DFT results

Formula & Symmetry & Case & Method & Result \\
\hline
(100)-oriented Zn$_3$Pd surface & I4/mmm, tetragonal & 9.2 Å film & PBEsol & electron work function 4.51 eV \\
HgAu$_2$Li$_2$Hf & Cm, monoclinic & - & PBEsol & calculated density 12.57 g/cm^3; average nearest-neighbor distance ⟨d$_{NN}$⟩ 2.727 Å; a 9.505 Å; unit-cell parameter b 3.316 Å; unit-cell edge length c 6.984 Å; lattice parameter β (conventional cell) 109.1 degrees \\